First-principles data

Calculations on orthorhombic V5Ru6Zn (Immm) with r2SCAN meta-GGA yield a density of 9.62 g/cm^3.

Calculations on hexagonal SrPd3AgIn (P-6m2) with r2SCAN meta-GGA yield a density of 8.52 g/cm^3.